1. 4H-SiC, O interstitial, 4H polytype, charge +1, spin 1/2, about Cs symmetry, nucleus: Si with 4 C at 1.86 to 1.89 Å, 4.41 Å from the atom with the most spin, mean of 2 alike: r2SCAN on HSE06 geometries atomic spin population (Voronoi partitioning) 0.008 electrons
2. zinc-blende SiGe (F-43m, #216), P-for-Ge substitution paired with a Si-site vacancy, an ordered alloy, charge 0, spin 1/2, about Cs symmetry, nucleus: Si with 4 Ge at 2.40 to 2.41 Å, 6.1 Å from the atom with the most spin, mean of 2 alike: DD-PBE0 on HSE06 geometries atomic spin population (Voronoi partitioning) 0.019 electrons
3. quartz (SiO₂) (P3₂21, #154), O-site vacancy, charge -1, spin 1/2, about C1 symmetry, nucleus: Si with 3 O at 1.66 to 1.70 Å and 1 Si at 2.43 Å, 2.43 Å from the atom with the most spin: DD-PBE0 on HSE06 geometries (remark: a lower, rearranged state exists) atomic spin population (Voronoi partitioning) 0.294 electrons
4. Si, C on a lattice site paired with Sb on a lattice site, charge 0, spin 1/2, about C3v symmetry, nucleus: Si with 4 Si at 2.35 to 2.37 Å, 3.49 Å from the atom with the most spin, mean of 3 alike: r2SCAN on HSE06 geometries atomic spin population (Voronoi partitioning) 0.015 electrons
5. β-Si₃N₄, Pt-for-Si substitution, charge -3, spin 1/2, about C1 symmetry, nucleus: Pt with 4 N at 2.00 to 2.28 Å and 1 Si at 2.30 Å, part of the defect and with the most spin: HSE atomic spin population (Voronoi partitioning) 0.602 electrons, s-orbital spin population in the atom's PAW sphere 0.025 electrons, atomic p spin population ρp (PAW sphere) 0.015 electrons, d-orbital spin population in the atom's PAW sphere 0.413 electrons
6. monoclinic HfO₂ (P2₁/c, #14), S-for-O substitution, charge +1, spin 1/2, on the O site with 3 Hf at a mean 2.08 Å, about C1 symmetry, nucleus: Hf with 6 O at 2.05 to 2.25 Å and 1 S at 2.43 Å, 2.43 Å from the atom with the most spin: HSE (remark: this charge is never the stable one) atomic spin population (Voronoi partitioning) 0.011 electrons, atomic p spin population ρp (PAW sphere) 0.001 electrons, d-orbital spin population in the atom's PAW sphere 0.007 electrons
7. aluminum nitride AlN, O-for-N substitution paired with an Al-site vacancy, charge -1, spin 1/2, about C1 symmetry, nucleus: Al with 4 N at 1.87 to 1.89 Å, 1.88 Å from the atom with the most spin: r2SCAN on HSE06 geometries atomic spin population (Voronoi partitioning) 0.001 electrons
8. diamond-cubic Ge (Fd-3m), vacancy of Ge next to a vacancy of Ge, at the measured lattice, charge -1, spin 1/2, about Cs symmetry, nucleus: Ge with 3 Ge at 2.48 to 2.50 Å, with the most spin, mean of 2 alike: HSE (remark: this charge is never the stable one; may be spin-contaminated) atomic spin population (Voronoi partitioning) 0.221 electrons, s-orbital spin population in the atom's PAW sphere 0.048 electrons, atomic p spin population ρp (PAW sphere) 0.086 electrons, d-orbital spin population in the atom's PAW sphere 0.001 electrons